Computed values

Si2CGe [Pmc21, orthorhombic] by r2SCAN => average volume per atom 15.0 Å³ per atom
Ti2PdSi2 [P4/mbm] by MACE-MPA-0 (machine-learned potential) => average volume per atom 14.9 Å³ per atom
Cu2NbVO6 [R3] by PBEsol => average volume per atom 10.4 Å³ per atom
Co2SrN2 [I4/mcm, tetragonal] by r2SCAN+rVV10 => average volume per atom 14.7 Å³ per atom
Cr4LuLa3C2Si4 [Amm2, orthorhombic] by HSE06 => average volume per atom 17.6 Å³ per atom
SnLiRbF6 [P312, trigonal] by SevenNet-l3i5 (machine-learned potential) => average volume per atom 17.6 Å³ per atom
NbTa3Cu2Sb6 [Fmm2, orthorhombic] by mBEEF => average volume per atom 19.0 Å³ per atom
Sn4GeSe10 [C2/m] by LDA => average volume per atom 24.0 Å³ per atom
Ag5La4Sr [P4/mmm, tetragonal] by PBEsol => average volume per atom 26.9 Å³ per atom
HgMgS2 [Pmn21, orthorhombic] by PBEsol => average volume per atom 23.9 Å³ per atom
Ru2Co3 [C2/m] by r2SCAN => average volume per atom 12.3 Å³ per atom
SnGe2SiS8 [P-4, tetragonal] by MACE-MPA-0+D3(BJ) (machine-learned potential) => average volume per atom 23.5 Å³ per atom
TaCu [P4/nmm] by r2SCAN => average volume per atom 14.8 Å³ per atom
Li4Rb4SeSTe2 [I4mm, tetragonal] by r2SCAN => average volume per atom 28.8 Å³ per atom
TiHf3S2Se6 [C2/m, monoclinic] by HSE06+D3 => average volume per atom 24.1 Å³ per atom
zinc metatitanate [P-1, triclinic] by PBEsol => average volume per atom 14.1 Å³ per atom
W3Ta5 [R32, rhombohedral] by MS-B86bl => average volume per atom 17.3 Å³ per atom
Ti4EuBa3O10 [I4/mmm, tetragonal] by r2SCAN => average volume per atom 14.1 Å³ per atom
Li3LaAgAu3 [Cm] by PET-MAD-S 1.6 (machine-learned potential) => average volume per atom 18.7 Å³ per atom
Ga2InN2As [Imm2, orthorhombic] by r2SCAN+rVV10 => average volume per atom 15.8 Å³ per atom
GaInLaCa [F-43m, cubic] by PBEsol => average volume per atom 26.7 Å³ per atom
InGa3AsBi3 [Amm2, orthorhombic] by r2SCAN => average volume per atom 31.1 Å³ per atom
Al2SiSe [I-42d] by PBEsol => average volume per atom 23.3 Å³ per atom
BiSbS3 [C2/m] by LDA => average volume per atom 23.2 Å³ per atom
InCu2Ca [Pmma, orthorhombic] by PBEsol => average volume per atom 18.6 Å³ per atom
Ni3Pt4Ta2 [C2/m, monoclinic] by PET-OMat-S (machine-learned potential) => average volume per atom 14.4 Å³ per atom
AlInAg2Sc4 [R-3m, rhombohedral] by r2SCAN => average volume per atom 20.6 Å³ per atom
AgPd2V [Cmmm, orthorhombic] by PBEsol => average volume per atom 14.6 Å³ per atom
SnGe [P63/mmc, hexagonal] by CHGNet 0.3.0 (machine-learned potential) (remark: doubtful: it relaxed to a cell whose proportions differ from the given one's by over 8%) => average volume per atom 29.9 Å³ per atom
CuAu-ordered Ga2AsSb [P-4m2, tetragonal] by PBEsol => average volume per atom 25.6 Å³ per atom
Sc3AsSeS [Imm2, orthorhombic] by PBEsol => average volume per atom 18.8 Å³ per atom
TaNbSi [Fmmm] by PBEsol => average volume per atom 15.9 Å³ per atom